crystal; symmetry; theory; result
TiW2; P-3m1; DFT-r2SCAN; absolute local spin moment on Ti including SOC 0.32 Bohr magnetons
CoAuSnSe3; Cmcm; DFT-r2SCAN; absolute local spin moment on Co including SOC 0.82 Bohr magnetons
Br2GdO2Sb; P4mm; r2SCAN+rVV10; absolute local spin moment on Gd including SOC 6.83 Bohr magnetons
AuNi4Pd; F-43m; DFT-r2SCAN; "absolute local spin moment on Ni including SOC 0.60 Bohr magnetons; net spin magnetisation including spin-orbit coupling 2.32 μB per formula unit"
FrS3V; P-1; r2SCAN+rVV10; absolute local spin moment on V including SOC 0.91 Bohr magnetons
6H-Ba3Cr2O9W; P6_3/mmc; r2SCAN+U; absolute local spin moment on Cr including SOC 2.33 Bohr magnetons
CeKPb2Se4; P2/m; r2SCAN+rVV10; absolute local spin moment on Ce including SOC 0.97 Bohr magnetons
Br3LiPu; P2_1/m; r2SCAN+U; "absolute local spin moment on Pu including SOC 5.42 Bohr magnetons; net spin magnetisation including spin-orbit coupling 5.87 μB per formula unit"
CuUO4; P21/c; DFT-r2SCAN; absolute local spin moment on Cu including SOC 0.64 Bohr magnetons
Na4PaPu3S8; R-3m; DFT-r2SCAN; "absolute local spin moment on Pa including SOC 0.95 Bohr magnetons; absolute local spin moment on Pu including SOC 4.72 Bohr magnetons; net spin magnetisation including spin-orbit coupling 16.46 μB per formula unit"
Ca4MnN8Ta3; R-3m; DFT-r2SCAN; "absolute local spin moment on Mn including SOC 3.93 Bohr magnetons; net spin magnetisation including spin-orbit coupling 4.54 μB per formula unit"
S4Tl3U; Cmmm; r2SCAN+rVV10; absolute local spin moment on U including SOC 1.11 Bohr magnetons